crystal  system  functional  remark  Fermi level, counted upwards from the conduction band minimum, at which the ion takes two electrons and parts into a neutral O vacancy and a distant ion (charge +1) [eV]
O-site Cl dopant in a-InGaZnO4  mean over sites  DD-PBE0  a learned potential made the glass; not checked against measurements; some of the neutral vacancies are shallow in r2SCAN, and may ionise in a larger cell  0.04